According to DFT-PBEsol, Cd3PFI2 (space group Pm) (remark: without LO-TO splitting) has a maximum zone-center phonon frequency (no LO-TO splitting) of 342 cm^-1.
According to GFN1-xTB (tight binding), PbGe2Si5 (space group Pmm2) (remark: without LO-TO splitting) has a maximum zone-center phonon frequency (no LO-TO splitting) of 425 cm^-1.